Computed values

ZnCd4SeTe4 (I-4m2) was studied in PET-MAD-S 1.6 (machine-learned potential), where its formation energy equals -0.61 eV/atom.
HfAg2Cl2Br4 (C2/m) was studied in r2SCAN meta-GGA, where its formation energy equals -1.28 eV/atom.
NiHfGe (P63mc) was studied in r2SCAN meta-GGA, where its formation energy equals -0.77 eV/atom.
Al3Ni4Pt2Ge3 (I4/mmm) was studied in r2SCAN meta-GGA, where its formation energy equals -0.37 eV/atom.
AlAcLi2Te2SeS (Cm) was studied in DFT (PBEsol), where its formation energy equals -1.24 eV/atom.
Within r2SCAN+SOC, HfZr2Au (P4/mmm) is found to have a formation energy of -0.35 eV/atom.
Within HSE06 hybrid DFT, NiSnO3 (R-3) is found to have a formation energy of -1.56 eV/atom.
Mo9VTi2 (Immm) was studied in PET-MAD-S 1.6 (machine-learned potential), where its formation energy equals -0.14 eV/atom.